First-principles data

DFT (PBEsol) predicts that CuPdSrAsSb (P4/nmm) has a lowest zone-center optical phonon frequency (negative if imaginary) of 39.77 cm^-1.
MACE-MPA-0 (machine-learned potential) gives NiBa₃ (Cmmm) a V/N of 50.1 Å³ per atom.
DFT (PBEsol) gives Ga₄Cu₂AsPSe₄ (C222) a V/N of 21.4 Å³ per atom.
r2SCAN meta-GGA gives Cu₃AsTe₄ (I4̄2m) a V/N of 26.5 Å³ per atom.
HSE06 hybrid DFT predicts that Cd2Hg2ZnSe5 (I-4m2) (+2% uniaxial strain along [001]) has a calculated direct band gap of 0.740 eV, a ΔE vs. the undeformed cell of 1.036 meV per atom and a tension-positive uniaxial stress of 0.632 GPa.
r2SCAN meta-GGA predicts that Zn₂SiAs₃ (Cm) has a density of states within about 0.2 eV of the Fermi energy of 0.183 states/eV per atom.
PBEsol+DMFT gives Ni₂Fe₂Cr₃ (Imm2) (at p = 15 GPa) a max. long-lived d moment (PM state) of 0.740 μ_B, a largest instantaneous d-electron local moment of 1.988 μ_B and a quasiparticle mass enhancement 1/Z of 1.546.
r2SCAN meta-GGA gives ordered Ga₀.₂Al₀.₈P₀.₄As₀.₆ (R3m) a formation energy of -0.63 eV atom⁻¹.
r2SCAN meta-GGA gives CuIrRuNb (Pmmm) a unit-cell parameter a of 3.617 Å, a lattice constant b of 3.922 Å, a cell length c of 4.003 Å, a theoretical density of 13.15 g/cm3, an avg. NN distance rNN of 2.668 Å and a minimum first-shell distance around Nb of 2.668 Å.
DFT (PBEsol) predicts that TiScSrBaO₆ (F4̄3m) has a V/N of 13.0 Å³ per atom.
DFT (PBEsol) predicts that SnK₂As₂ (Ibam) has a B0 of 20 GPa.
r2SCAN meta-GGA gives ZrScFe7 (Cm) a unit-cell parameter a of 4.835 Å, a lattice constant b of 8.454 Å, a cell length c of 6.348 Å, a theoretical density of 6.994 g/cm3, an avg. NN distance rNN of 2.544 Å and a lattice parameter β (conventional cell) of 105.3 degrees.